Computed values

Within HSE06 on r2SCAN geometries, an O atom (bonded to 1 In, 1 Ga and 1 Zn at 1.82 to 2.09 Å) in amorphous In-Ga-Zn oxide (In:Ga:Zn = 1:3:6) (defect-free, quenched sample 4) (remark: such values missed their lab check; a learned potential made the glass) is found to have a ¹⁷O quadrupole coupling C_Q (eQV_zz/h) of 5.12 MHz.

(Mg, Ti) co-doped layered hexagonal AlN with 4.17% Mg and 4.17% Ti on the cation sites, layers held flat (fully relaxed, single Al44Mg2Ti2N48 SQS) was studied in r2SCAN+rVV10, where its Q_Bader(Al), mean equals 2.53 e, its Q_Bader(Mg), mean equals 1.71 e, its Q_Bader(Ti), mean equals 2.07 e and its Q_Bader(N), mean equals -2.47 e.